First-principles data

According to PBEsol, SnSi$_6$C in Cm has a ΔH$_f$ of 0.20 eV/atom.
At the PBE level, BaCaHf$_2$O$_6$ in Imm2 shows a ΔH$_f$ of -3.35 eV/atom.
According to PW91, PbSb2Te4 in I-4m2 has a ΔH$_f$ of -0.09 eV/atom.
According to LDA, AgSe in C2/c has a ΔH$_f$ of -0.02 eV/atom.
At the PBE level, LiAg4Sb2 in R-3m shows a ΔH$_f$ of -0.09 eV/atom.
At the PBE level, ZnFe2Se4 in Fd-3m shows a ΔH$_f$ of -0.29 eV/atom.
According to PET-OMAD-S (machine-learned potential), rocksalt BN (remark: doubtful: it includes the strain energy of another functional's geometry) has a ΔH$_f$ of 0.30 eV/atom. Measurements on BN (phase not stated) find a formation enthalpy of -254.1 kJ/mol (298 K).
According to LAK, O3-NaCoO2 in R-3m has a ΔH$_f$ of -1.73 eV/atom.